a Ga vacancy with added 3 H near the interface of amorphous SiO2 on amorphous InGaZnO4 (model 2) (2.4 Å into the amorphous InGaZnO4 from interface 1) was studied in HSE (remark: one site in one model; the defect moves or rebonds away from this site; includes a wider rearrangement of the stack; not checked against measurements), where its total binding energy with respect to 3 isolated H atoms (positive = stable), with the charge state held at 0 equals 13.13 eV and its total energy gain from adding 3 free H atoms, with the Fermi level at the bottom of the conduction band of amorphous InGaZnO4 equals 10.86 eV.
Within HSE, a missing gallium atom with 3 added H near the interface of amorphous Al2O3 on amorphous InGaZnO4 (0.4 Å into the amorphous InGaZnO4 from interface 1) (remark: one site in one model; the defect moves or rebonds away from this site; includes a wider rearrangement of the stack; not checked against measurements) is found to have a total binding energy with respect to 3 isolated H atoms (positive = stable), with the charge state held at +3 of 12.94 eV and an E_bind(3 H) referenced to free atoms, positive for binding, at EF = EV of a-InGaZnO4 of 15.08 eV.